{"compound": "Mg4Sc2N", "space_group": "I4/mmm, No. 139", "method": "DFT (r2SCAN)", "elastic stiffness coefficient c33 [GPa]": 81.24, "elastic stiffness coefficient c44 [GPa]": 41.66, "Voigt-Reuss-Hill Poisson ratio ν_VRH": 0.231, "longitudinal sound velocity vl (polycrystalline) [km s⁻¹]": 6.935, "aggregate shear-wave velocity VS [km s⁻¹]": 4.102, "ΘD (elastic) [K]": 491.6}